DFT results

Q: What does r²SCAN with a full core hole give for an O atom (neighbours Ga at 1.82 Å (which has 4 O), Ga at 1.89 Å (4 O), In at 2.24 Å (6 O); 1.53 Å from the defect) at an O vacancy (charge +2; the missing O was bonded to 2 Ga and 1 Zn; nearest metals Ga at 1.9 Å, Ga at 2.0 Å, Zn at 2.7 Å, Zn at 2.8 Å and Zn at 3.2 Å) in amorphous InGaZnO4 (cooled at 3 K/ps) (1 eV broadening, energy scale calibrated to ZnO's measured peak) (remark: such values missed their lab check; a learned potential made the glass)?
A: The onset of the O K-edge absorption (where the cross-section reaches 0.25 Mb) is 532.38 eV, the centroid of the O K-edge absorption (over 528 to 548 eV) is 538.60 eV, the peak energy of the O K-edge absorption (1st of 2 peaks) is 534.2 eV and the peak energy of the O K-edge absorption (2nd of 2 peaks) is 538.9 eV.